When a Ga atom (bonded to 4 O; to 5 O without the defect; 3.41 Å from the defect) at interstitial H (charge -1; as H on metal; nearest metals Zn at 1.6 Å, In at 1.8 Å, In at 3.4 Å, In at 3.4 Å and Zn at 3.4 Å) in a-InGaZnO4 (cooling rate 3 K/ps) is calculated with DFT (r2SCAN) (remark: not checked against measurements; a learned potential made the glass; usually not the lowest form at this charge; includes a lasting rearrangement of the glass; without the cell's charged background, about 0.2 eV higher per unit of positive charge; with the core hole its sign may differ), the initial-state Ga 1s core-level shift (CLS) from the mean Ga binding energy in the defect-free film is -0.34 eV and the Ga 1s BE shift (initial state only, same atom, defective minus pristine) is -0.22 eV.